Simulation summary

r2SCAN ΔSCF on r2SCAN+rVV10 geometries gives a surface Si atom (bonded to O and 2 C, and to O of the adsorbate; 1.3 Å below the adsorbate-free surface's top heavy atom) beside reacted tBuCOOH (turned into C6H13O2 (with CH3 from the slab, on Si)) on amorphous SiO2 with surface densities of 2.1 OSi(CH3)3 and 2.1 OH per nm² (adsorbed at a surface density of 0.69 × 10¹⁴ per cm²) (remark: its lab check passed, but had no case like this; one small patch, and a learned potential made the glass; the surface is metastable, as it has a lower form; other products may be lower) a Si 2p3/2 binding energy (referenced to the vacuum level of the adsorbate-free surface, calibrated to one measured line) of 106.13 eV, a binding energy offset of the silicon 2p3/2 photoemission peak from the substrate's own peak of -2.26 eV, an initial-state contribution to the Si 2p3/2 core-level shift relative to the substrate peak of -2.00 eV and a Si 2p3/2 XPS shift due to final-state effects, measured from the substrate's own peak of -0.26 eV.
r2SCAN ΔSCF on r2SCAN+rVV10 geometries gives a Si atom (in Cl2HOSi; bonded to O and 2 Cl, and to O of the surface) of the adsorbed product of the step O-SiCl3* + H2O → O-SiCl2(OH)* + HCl (earlier: SiCl4 binds at O-H and loses Cl as HCl) on a-InGaZnO4 with OH coverage of 6.9 nm⁻² (adsorbed at a surface density of 0.86 × 10¹⁴ per cm²) (remark: its lab check passed, but had no case like this; one small patch, and a learned potential made the glass; the surface is metastable, as it has a lower form; the product may have lower forms) a Si 2p3/2 binding energy (referenced to the vacuum level of the adsorbate-free surface, calibrated to one measured line) of 107.58 eV.